r2SCAN's bands fitted to HSE06's (with spin-orbit coupling) gives ScSiTe3 (R-3) (temperature: 900, bands: hse06, doping: 19) a HSE06+SOC band gap of the bands used (negative for band overlap) of 1.05 eV.
DFT-r2SCAN predicts that LiMnIr6(101) (Pmmm) has an E_vac − EF of 4.8 eV.